Calculated properties

formula & symmetry & system & theory & remark & defect formation energy [eV] \\
\hline
Ti3Co3Ge2Si & P3 & neutral Co-on-Ti antisite, 27-atom cell, from the pure elements & GGA-PBEsol & - & 1.71 \\
CsRbGa2S4 & C2 & neutral Rb vacancy, 32-atom cell, from the pure elements & PBE+D3(BJ) & doubtful: it includes the strain energy of another functional's geometry & 3.85 \\
Ge1 N4 Si1 Sn1 & Pm & Ge_Sn⁰ center (site 1 of 2), relative to the pure elements, supercell of 28 atoms & vdW-DF-cx & doubtful: it includes the strain energy of another functional's geometry & -1.41 \\
Hf1 Si4 Ti3 & Pm & Si_i⁰ center, relative to the pure elements, supercell of 32 atoms & GGA-PBE & doubtful: it includes the strain energy of another functional's geometry & 4.19 \\